DFT results

formula & space group & system & theory & remark & result \\
\hline
Pca2₁ ZrO2 with La on 12.5% and W on 6.25% of the cation sites & - & stress-free, one quasi-random Zr26La4W2O64 cell & DFT (r2SCAN) & not checked against measurements & calculated band-gap energy (counting any defect levels) 2.94 eV \\
Ir at an W site in a-W39Si23N38 & - & mean over sites & PBEsol on r²SCAN geometries & not checked against measurements; a learned potential made the glass; only 2 sites gave a value; sites were chosen for an easy hop of the host's atom & solute–vacancy binding energy for an adjacent W vacancy (positive = attraction) -0.13 eV; relative activation energy for vacancy hopping vs W (barrier difference less binding) 0.10 eV \\
an O vacancy with 2 La in place of 2 Hf beside it near the interface of amorphous HfO2 on amorphous InGaZnO4 & - & 5.7 Å into the amorphous HfO2 from interface 1 & DFT (r2SCAN) & one site in one model; a metastable level in HSE06; the same calculation in HSE06 missed its lab check & (+1/0) charge transition level above the a-InGaZnO4 VBM 0.68 eV \\
a-InGaZnO (In:Ga:Zn = 5:1:3) & - & O atom (bonded to 3 In and 1 Zn; 3.51 Å from the defect) at interstitial H (charge -1; as a hydroxyl; nearest metals Zn at 2.3 Å, Zn at 2.4 Å, In at 2.5 Å, Zn at 2.7 Å and Ga at 2.8 Å) & LAK on r²SCAN geometries & such values missed their lab check; a learned potential made the glass; the structure isn't a minimum in HSE06; it may ionize in a larger cell; metals trap two of the electrons, and in HSE06 such forms are almost never as stable as charge +1; includes a lasting rearrangement of the glass & C_Q(¹⁷O) -2.32 MHz \\
Al-for-Ta substitution in the TaN(001)/a-SiO2/TaN(001) stack (excess O: 4.0 nm⁻²) & - & 2.1 Å from the electrode's outer plane at interface 1, at a site bonded to 5 N + 1 O, 8.0×10¹³ per cm² & hybrid DFT (HSE06) & one site in one model; the defect moves or rebonds away from this site; includes another atom's leaving its site; a hybrid's energy for a metal is a doubtful reference; not checked against measurements & formation energy at the electrode's Fermi level (against fcc Al and bcc Ta) -1.20 eV \\
β-Si3N4(10-10) with 4.5 NH2 and 4.5 NH per nm² & - & band of the wag of NH2 bonded to Hf and Si (mixed with the symmetric N-C stretch of CH3 bonded to N; one mode per cell) at the reacting site after the step N-H* + Hf(NMe2)4 → N-Hf(NMe2)3* + HNMe2, 1.3 nm² cell & DFT (PBEsol) & such values missed their lab check in r2SCAN+rVV10; the product may have lower forms & harmonic frequency 954 cm⁻¹ \\
clean rutile SnO2(110) & - & ordered monolayer of the sulfonic acid C4H10O3S (R-SO3H → RSO3* + H*, R = butyl, H* on a surface anion), 3.11 molecules per nm², 2 per cell & r²SCAN+rVV10 on rev-vdW-DF2 geometries & not checked against measurements; sensitive to the slab's thickness & grafting energy per molecule from the vapour onto the ungrafted surface (favourable when negative) -3.28 eV \\
a-InGaZnO (In:Ga:Zn = 3:2:1) & - & Zn atom (bonded to 5 O; 3.86 Å from the defect) at interstitial H (charge +1; as a hydroxyl; nearest metals In at 2.3 Å, In at 2.5 Å, In at 2.6 Å, Zn at 2.7 Å and In at 2.8 Å) & HSE06 on r²SCAN geometries & such values missed their lab check; a learned potential made the glass & ⁶⁷Zn quadrupole coupling constant (C_Q) 29.9 MHz \\
cubic CdTe & F-43m & in tension along [100], other stresses relaxed & DFT (r2SCAN) & past the first instability in r2SCAN & bond distance r_Cd–Te (bond with the largest elongation, ε_tensile = 30%) 3.002 Å \\
amorphous In-Zn-O with In:Zn = 1:2 & - & Zn atom (bonded to 4 O; to 5 O without the defect; 3.84 Å from the defect) at an O vacancy (charge +2; the missing O was bonded to 2 In and 2 Zn; nearest metals Zn at 1.7 Å, In at 2.2 Å, In at 2.3 Å, Zn at 2.9 Å and Zn at 3.2 Å) & DFT (r2SCAN) & such values missed their lab check; a learned potential made the glass & ⁶⁷Zn quadrupole coupling constant (C_Q) 25.3 MHz; quadrupolar asymmetry parameter ηQ 0.27 \\
4H-SiC & - & vanadium atom occupying a Si lattice site, 4H polytype, charge 0, spin 1/2, on the quasi-cubic site of Si, about Cs symmetry, nucleus: V with 4 C at 1.95 to 1.99 Å, part of the defect and with the most spin & DD-PBE0 on HSE06 geometries & transition-metal guests' couplings missed their lab check; the orbital term is left out, and may be large & isotropic part of the ⁵¹V A tensor -61.4 MHz; axial anisotropy (A∥ − A_iso)/2 of the ⁵¹V hyperfine tensor -89.7 MHz \\
(V_O + H) near the interface of amorphous SiO2 with overlying orthorhombic Hf0.5Zr0.5O2(100) & - & 5.9 Å into the orthorhombic Hf0.5Zr0.5O2 from interface 1 & DFT (r2SCAN) & one site in one model; the same calculation in HSE06 missed its lab check & trap level Et(+1/-1) referenced to EV of orthorhombic Hf0.5Zr0.5O2 4.05 eV \\
aqueous conversion of [Sc(C6H4O2)(OH)(H2O)3] (distorted octahedral, singlet, ligand bound by 2 phenolic O) to [Sc(C6H4O2)(OH)(H2O)4] (pentagonal bipyramidal, singlet, ligand bound by 2 phenolic O) & - & balanced by liquid water; ligand, in any protonation state: catecholate & ωB97M-V/SMD//B3LYP-D4 with no outer waters & not checked against measurements & ΔG° at 25 °C 14.4 kJ mol⁻¹ \\
θ-Al2O3 & C2/m & Va_Al-N_O pair, charge -1, spin 1/2, on the Al site with 4 O at a mean 1.77 Å and the O site with 3 Al at a mean 1.79 Å, about C1 symmetry, nucleus: O with 4 Al at 1.78 to 2.03 Å, 2.89 Å from the atom with the most spin & DD-PBE0 on HSE06 geometries & this charge is never the stable one & isotropic part of the ¹⁷O hyperfine tensor -4.55 MHz; ¹⁷O anisotropic HFCC A_aniso (A∥ = A_iso + 2A_aniso) -1.64 MHz; ¹⁷O nuclear quadrupole coupling e²Qq/h -1.13 MHz; net spin within the atom's Voronoi cell 0.009 electrons \\
interstitial hydrogen close to the interface between Al2SiO5 and GaN(0001) & - & 2.4 Å into the GaN from interface 2, the N face, (000-1), of GaN against Al2SiO5, bonded to 1 Ga + 1 N at charge +1, bonded to 2 Ga at charge -1, Fermi level at the VBM of GaN, against H2 molecules & HISS & one site in one model; not checked against measurements & formation energy of the +1 charge state -2.21 eV; formation energy of the 0 charge state 3.08 eV; formation energy of the -1 charge state 5.30 eV \\
the reaction Si2H6* → SiH3SiH2* + H* on Ni-terminated δ-Ni2Si(100) (axes b < a < c) precovered with 5.7 Cl per nm² & - & 1.05 nm² cell & optB88-vdW//rev-vdW-DF2 & not checked against measurements; the layer rearranges into a higher form than its reference, and a lower one may exist; it may split as it lands; an adsorbate has partly split & ΔE of reaction with adsorbates at infinite separation -0.31 eV \\